Computed values

Task: estimate the PBE0-D3(BJ) result for gaseous CH3Br.
Answer: electric dipole moment 1.84 D, HOMO energy (E$_{HOMO}$) -7.93 eV, calculated HOMO–LUMO separation 7.49 eV, zero-point correction 97.7 kJ mol⁻¹ and S° at 298 K 246 J/(mol K)

Q: What does HSE06 ΔSCF on r2SCAN geometries give for a defect pair of an oxygen interstitial and a fluorine interstitial in α-germanium (at the measured lattice, charge -1, atom: Ge with 1 O at 1.79 Å, 1 F at 2.13 Å and 3 Ge at 2.42 to 2.48 Å, 1.8 Å from the defect) (remark: such values missed their lab check; one k-point can split like atoms by about 0.3 eV; it made Ge-O's shifts about four times too small)?
A: The Ge 2p core-level shift relative to the perfect crystal is -0.08 eV.